Compound  Symmetry  System  Theory  Remark  Result
Au1 In2 Pd8  C2/m  -  PET-MAD-S 1.6 (machine-learned potential)  -  heat of formation -0.3 eV per atom
LiYW$_2$O$_8$ (lithium yttrium tungstate)  P2/c  Pb substituting for Li (Pb$_\text{Li}$), 1/4 substitution  N12  -  M$_{tot}$ per cell 1 Bohr magnetons; highest spin magnetic moment among all atomic sites 0.211 Bohr magnetons
Al3 Au2 Hf2 Ir1 Zr1  Amm2  -  r2SCAN+SOC  -  electronic DOS in a window of about ±0.2 eV centered on the Fermi energy 0.478 states/eV per atom
L10 AuCu  P4/mmm  Mo substituting for Au (Mo$_\text{Au}$), 1/16 substitution  BEEF-vdW  doubtful: it includes the strain energy of another functional's geometry  ΔE$_{sub}$ 1.6 eV
Hf3S4Te2  P-3m1  neutral Te-on-Hf antisite (3-fold site), 36-atom cell  LDA  -  electronic DOS in a window of about ±0.4 eV centered on the Fermi energy 0.195 states/eV per atom
Ag1 Ca1 Ga1 Mg1  F$\bar{4}$3m  (110) facet, d$_{slab}$ = 4.9 Å  LDA  doubtful: it includes the strain energy of another functional's geometry  surface energy per unit area 0.8 J m-2
O6 Se2 Te1  P2$_1$/c  -  r2SCAN  -  lattice parameter a 4.924 Å; lattice constant b 8.906 Å; unit cell dimension c 7.116 Å; calculated density 4.300 g cm⁻³; mean nearest-neighbour distance 1.764 Å; conventional unit cell angle β 109.2 deg
C2 Cr1 Nb2 W1  P4mm  neutral C interstitial (C$_\text{i}$), cell size N$_{atoms}$ = 24  rVV10  -  electronic DOS in a window of about ±0.4 eV centered on the Fermi energy 0.519 states/eV per atom
Ag3 In1  C2/m  Zn substituting for In (Zn$_\text{In}$), 1/8 substitution  PBEsol  -  ΔE$_{sub}$ 0.2 eV
PbC2N2S2  C2/c  -  revTPSS  -  calculated widest band gap in the vicinity of the Fermi level 2.824 eV; calculated occupied-unoccupied gap 2.824 eV
ordered Mg$_{0.5}$Cd$_{0.5}$TaCu$_4$  P$\bar{4}$m2  -  PBEsol  -  mean atomic volume 13 Å³ per atom
Al3 Au1 Si2 Y3  P31m  neutral Au monovacancy (V$_\text{Au}$), 54-atom supercell, referenced to the pure elements  rev-vdW-DF2  doubtful: it includes the strain energy of another functional's geometry  formation energy E$_f$ 1.3 eV
Ge7 Mo3 Si1 Ta1  Pm  neutral antisite Mo on the Ge sublattice (Mo$_\text{Ge}$) (next to 4 Ge, 3 Mo and 1 Ta), 24-atom supercell, referenced to the pure elements  mBEEF  doubtful: it includes the strain energy of another functional's geometry  formation energy E$_f$ 2.1 eV
Ag1 Ca1 Ga3  Fmm2  -  PBEsol  -  mean atomic volume 20 Å³ per atom
Ag1 Al1 Mg2 Se4  I$\bar{4}$2m  -  TASK  -  average electron effective mass 0.24 m₀
Cr3Si-type Nb$_3$Rh  -  Mn substituting for Nb (Mn$_\text{Nb}$), 1/24 substitution  PBEsol  doubtful  M$_{tot}$ per cell 1.989 Bohr magnetons
ordered TiPtSe$_{2.5}$Te$_{1.5}$  P3m1  neutral Se monovacancy (V$_\text{Se}$) (site 1 of 5), cell size N$_{atoms}$ = 36  HSE06+D3(BJ)  -  M$_{tot}$ per cell 2.327 Bohr magnetons; highest spin magnetic moment among all atomic sites 0.743 Bohr magnetons
MoSe$_3$ (molybdenum triselenide)  Cmcm  -  r2SCAN+rVV10  -  mean atomic volume 24 Å³ per atom
Fe7Pt  Im-3m  -  HSE06  -  highest spin magnetic moment among all atomic sites 3.182 Bohr magnetons
Cd4ZnS4Te  I-4m2  (100) surface, 8.3 Å film  PET-OMat-S (machine-learned potential)  -  surface energy per unit area 0.3 J m-2
beta1-trinickel silicide  -  Ru substituting for Si (Ru$_\text{Si}$), 1/8 substitution  PBEsol  -  electronic DOS in a window of about ±0.4 eV centered on the Fermi energy 0.834 states/eV per atom; degree of spin polarisation around E$_F$ -3.18 %; M$_{tot}$ per cell 2.354 Bohr magnetons; highest spin magnetic moment among all atomic sites 0.845 Bohr magnetons
Mo3 Nb1 W2  Cmmm  (010) facet, d$_{slab}$ = 19.0 Å  HSE06  -  calculated band-gap energy 0.0 eV
Mg2 Pb1 Se4 Sn1  Pmm2  neutral Se monovacancy (V$_\text{Se}$) (site 1 of 4), 32-atom supercell, referenced to the pure elements  SOGGA11  -  formation energy E$_f$ 2.7 eV
Ag2 Cu2 In1  R$\bar{3}$m  (10$\bar{1}$1) facet, d$_{slab}$ = 7.5 Å  PET-OMat-S (machine-learned potential)  -  surface energy per unit area 0.5 J m-2
As1 Ni5 Zn2  I4/mmm  (100) facet, d$_{slab}$ = 7.2 Å  r2SCAN  -  surface energy per unit area 1.8 J m-2
NaSe (sodium diselenide)  P6$_3$/mmc  (11$\bar{2}$0) facet, d$_{slab}$ = 11.6 Å  HSE06  -  calculated band-gap energy 1.5 eV
ordered Sn$_{0.5}$Ge$_{0.5}$C$_4$  Cm  -  r2SCAN  -  mean bond length at the C site for 4-fold coordination 1.734 Å
Al3 Co1 Ta2  R$\bar{3}$m  neutral Co monovacancy (V$_\text{Co}$), 24-atom supercell, referenced to the pure elements  N12  -  formation energy E$_f$ 2.4 eV
V9 W4  R$\bar{3}$m  neutral W monovacancy (v$_\text{W}$) (16-fold site), cell size N$_{atoms}$ = 52  HSE06  -  electronic DOS in a window of about ±0.4 eV centered on the Fermi energy 0.584 states/eV per atom
In1 S6 Sb3  Cmc2$_1$  -  r2SCAN+D3(BJ)  doubtful  hole effective mass (harmonic mean over directions) 1.164 m₀
VW3N4  Imm2  (100) surface, 5.7 Å film  SevenNet-l3i5 (machine-learned potential)  -  surface energy per unit area 1.8 J m-2
As3 Sn1 Zn2  Cc  -  PBEsol  -  electronic DOS in a window of about ±0.4 eV centered on the Fermi energy 0.380 states/eV per atom